Computed values

- Bi1 F1 S2 Sr1(100) slab [P4/nmm], Bi1 F1 S2 Sr1-terminated, with Bi1 F1 S2 Sr1 beneath: r2SCAN+rVV10 calculated surface bandgap Eg 0.63 eV
- MnBrF [P21/m]: r2SCAN+U+rVV10 monolayer electron affinity χ 2.59 eV, layer thickness between outermost atomic planes 3.37 angstrom, lattice strain on going from bulk to free-standing monolayer 0.0 %, repeat distance per layer in the bulk 5.75 angstrom, closest interlayer contact distance 3.30 angstrom
- Ge1 Pt1 U1(011) slab [Imm2], Ge-terminated, with U beneath and, on the other side, Pt-terminated, with U beneath: DFT-r2SCAN surface energy γ̄ (mean of top and bottom surfaces) 1.30 J/m², tensile surface stress averaged over both faces and all in-plane directions 1.1 N/m
- La2Cu2O5 [Pbam], neutral O vacancy, site 4g at 0.21 0.4 0, O-rich: DFT-r2SCAN formation energy E_f 2.88 eV
- Ba2Zn [I4/mmm], (101) surface, ending in half a plane of Zn over Ba: r2SCAN+rVV10 surface relaxation Δz of the outer Zn atoms (relative to the slab center, outward positive) -0.63 angstrom
- Sr2InTaO6 [P21/c], Ni on Ta's site: r2SCAN with HSE06 band edges N_unpaired (q = +2) 1, N_unpaired (q = +1) 2, N_unpaired (q = 0) 1, N_unpaired (q = -1) 0.00, N_unpaired (q = -2) 1, N_unpaired (q = -3) 2
- InGaO3 II, vacancy on the gallium sublattice, in the growth that favours it most: r2SCAN with HSE06 band edges defect formation energy at the valence band maximum (q = -3) 12.19 eV
- Cr4 Ge1 S8(100) slab [F-43m], terminated by 2 S, with 2 S and 2 Cr beneath: DFT-r2SCAN magnetic moment within the atomic spheres of the uppermost Cr atoms 2.53 Bohr magnetons
- Ruddlesden-Popper Ba2SnO4 [I4/mmm], K on Ba's site, in the growth that favours it most: r2SCAN with HSE06 band edges (remark: further charges may be stable) energy of defect formation with the Fermi level at the gap centre -0.13 eV
- CdZn4Se4S [Imm2], S vacancy: DFT-HSE06 (remark: further charges may be stable) transition level (2+/0) above Ev 1.01 eV, transition level (2+/0) below Ec 1.29 eV
- PbI2 [R-3m]: r2SCAN+rVV10 ionization potential (IP) of the isolated layer 6.62 eV, monolayer electron affinity χ 3.67 eV, layer thickness between outermost atomic planes 3.77 angstrom, lattice strain on going from bulk to free-standing monolayer 0.0 %, repeat distance per layer in the bulk 7.07 angstrom, closest interlayer contact distance 4.22 angstrom
- γ-diindium triselenide(10-10) slab [P61], Se-terminated, with In2Se3 beneath, from the bulk band edges: DFT-HSE06 EA 4.36 eV [measured: In2Se3 (α): electron affinity = 3.6 eV (nanostructure, 57 nm thick nanosheet)]
- Cu1 I1 Te2(100) slab [P21/c], I-terminated, with Cu beneath: r2SCAN+rVV10 calculated surface bandgap Eg 0.88 eV
- SrB4O7 [Pmn21], (010) surface, ending in 2 O over 2 B and SrO: DFT-r2SCAN calculated surface bandgap Eg 4.90 eV
- anti-Ruddlesden-Popper Ca4Sb2O [I4/mmm], O vacancy: r2SCAN+rVV10 with HSE06 band edges (remark: further charges may be stable) emission FWHM at 300 K for hole capture in charge state 0 0.29 eV
- hexagonal rubidium magnesium fluoride [P63/mmc], vacancy on the rubidium sublattice, site 4f at 1/3 2/3 0.1: r2SCAN with HSE06 band edges (remark: further charges may be stable) N_unpaired (q = 0) 1, N_unpaired (q = -1) 0.00
- orthorhombic SiP [Cmc21], Se on P's site, site 4a at 0 0.0 0.64, in the growth that favours it most: r2SCAN+rVV10 with HSE06 band edges (remark: further charges may be stable) energy of defect formation with the Fermi level at the gap centre 0.79 eV
- TaMo4Se10 [P1]: r2SCAN+rVV10 volume per atom 20.7 Å^3/atom
- Mg4 P6 Rh7(111) slab [Im-3m], Rh-terminated, with 3 P beneath and, on the other side, terminated by 3 P, with Mg4Rh6 beneath: DFT-r2SCAN surface energy γ̄ (mean of top and bottom surfaces) 1.30 J/m², tensile surface stress averaged over both faces and all in-plane directions 1.5 N/m
- YPdSi2 [Pnma], (001) surface, ending in Si over Y: DFT-r2SCAN surface formation energy 1.37 J/m²
- Li3 Sb2 Sm1 [P-3m1], lithium-on-samarium antisite, in the growth that favours it most: r2SCAN with HSE06 band edges (remark: further charges may be stable) energy of defect formation with the Fermi level at the gap centre 0.43 eV
- Br8 Ca1 Ge3 [R-3m]: DFT-HSE06 calculated bandgap in the monolayer limit 3.39 eV
- zinc-blende CdTe [F-43m], interstitial Ti: DFT-HSE06 (remark: further charges may be stable) ZPL (h⁺ capture at q = +1) 1.18 eV, Franck–Condon shift for hole capture at charge +1 0.21 eV, mean phonon energy of the q → q + 1 hole-capture transition with q = +1 16 meV, Huang–Rhys factor S (lower bound, hole capture, q = +1) 13.5, classical nonradiative hole-trapping barrier (defect charge +1 before capture) 1.10 eV, emission peak energy for radiative hole capture in charge state +1 0.97 eV
- CdInAsS [R3m], Li on Cd's site: r2SCAN+rVV10 with HSE06 band edges acceptor level (0/-) above Ev 0.04 eV, acceptor level (0/-) below Ec 0.88 eV